compound	space group	case	method	result
cubic ZrIrZnIn	#216	-	MACE-MPA-0 (machine-learned potential)	lowest zone-centre optic mode frequency (negative when imaginary) 86.70 cm⁻¹
trigonal In4Al2AsSb5	#156	+1% biaxial strain in the (0001) plane	r²SCAN	a-axis length 4.541 Å; unit-cell parameter c 21.88 Å; ρ_calc 5.089 g/cm3; nearest-neighbor distance averaged over all atoms 2.717 Å; shortest As–neighbor distance in the first coordination shell 2.647 Å; maximum distance from As to its first-shell neighbors 2.732 Å